Calculated properties

According to r²SCAN, cleavage through a sheet of Pt on Ir sites in the (111) plane of Ir (space group Fm-3m) (3.91 Pt per nm² or 1 per 4 primitive cells of the plane, neutral cell, cut between atomic planes 2.22 Å apart) (remark: this method missed its lab check) has a change in the relaxed work of separation per Pt atom (its segregation energy from the crystal to the new surface, negative if it embrittles) of -0.59 eV and a relative change in the relaxed work of separation (from the pure crystal's) of -7.3 %.